Calculated properties

At the r²SCAN+rVV10 with HSE06 band edges level, the point defect F(S) in chalcostibite copper antimony disulfide (growth environment most conducive to this defect, lattice site 4c (0.38, 0.25, 0.6)) (remark: further charges may be stable) shows a formation energy in the +1 charge state with the Fermi level at the valence band maximum of 0.38 eV, a formation energy in the 0 charge state with the Fermi level at the valence band maximum of 1.51 eV and a formation energy in the -1 charge state with the Fermi level at the valence band maximum of 2.59 eV.

According to r²SCAN with HSE06 band edges, the point defect Clᵢ in α-copper(I) tetrachloroaluminate (remark: further charges may be stable) has a ZPL (e⁻ capture at q = 0) of 2.40 eV, a d_FC (electron capture, initial charge state 0) of 0.50 eV, a mean phonon energy ħω for electron capture at q = 0 of 37 meV, a classical activation energy for non-radiative electron capture by a centre of charge 0 of 1.79 eV, a luminescence band maximum for radiative capture of an electron by the defect with charge 0 of 1.90 eV and a FWHM at 300 K of the luminescence from electron capture by a centre of charge 0 of 0.41 eV.

At the HSE level, a β-quartz silica(112̄2) slab (outermost layer O, subsurface Si, from the bulk band edges) shows an ionization potential of 9.94 eV. As measured, SiO2 (amorphous) has an ionisation energy of 9.4 eV.

According to r²SCAN with HSE06 band edges, the point defect Eu(Sr) in BaSrMgSi₂O₇ (space group P2₁) (in the growth limit that most favours this defect) has a formation energy with the Fermi level at midgap of -0.04 eV.

At the r²SCAN+rVV10 with HSE06 band edges level, the point defect F(Te) in Ge₄Te₃Se (space group R3m) (in the growth limit that most favours this defect) shows a formation energy in the +1 charge state with the Fermi level at the valence band maximum of 0.94 eV, a formation energy in the 0 charge state with the Fermi level at the valence band maximum of 0.79 eV and a formation energy in the -1 charge state with the Fermi level at the valence band maximum of 0.79 eV.

According to r²SCAN with HSE06 band edges, Ho on Na's site in O3-NaRhO2 (space group R-3m) (in the growth that favours it most) (remark: further charges may be stable) has a formation energy with the Fermi level at midgap of 2.91 eV.

At the r²SCAN level, a random mixed crystal of ZrGeₓSi₁₋ₓO₄ (x = 0.75) (space group I4₁/a) shows an enthalpy of formation of -2.94 eV atom⁻¹.

According to r²SCAN, a BiSc₆S₃(001) slab (space group P2₁/m) (outermost layer Bi, subsurface Sc) has a WF of 3.55 eV.

At the HSE level, O(S)–V(W) in tungstenite (tungsten disulfide) (space group P6₃/mmc) shows an association energy (Fermi energy at the valence band edge, energy released on pairing) of 0.43 eV, an association energy (Fermi energy at mid-gap, energy released on pairing) of 0.52 eV and an association energy (neutral defects, energy released on pairing) of 0.43 eV.

According to r²SCAN, electron self-trapping in RhSbS₃ (space group Pnma) (remark: no self-trapped carrier was found) has an E_ST of 0.00 eV.

At the r²SCAN+rVV10 with HSE06 band edges level, the point defect F(Te) in MgZn₂Te₃ (space group Cc) (4a site (0.37, 0.41, 0.11), most favorable growth conditions for the defect) shows a formation energy with the Fermi level at midgap of 1.86 eV.

According to r²SCAN with HSE06 band edges, the point defect Hᵢ in titanium orthosilicate (TiSiO₄) (space group F4̄3m) has a zero-phonon line for hole capture in charge state 0 of 4.15 eV, a Franck–Condon relaxation energy on hole trapping by the 0 charge state of 1.23 eV, a mean phonon energy ħω for hole capture at q = 0 of 99 meV, a classical hole capture barrier (q = 0) of 1.74 eV, a PL band maximum ħω_max for radiative capture of a VBM hole in charge state 0 of 2.93 eV and an emission FWHM at 300 K for hole capture in charge state 0 of 0.84 eV.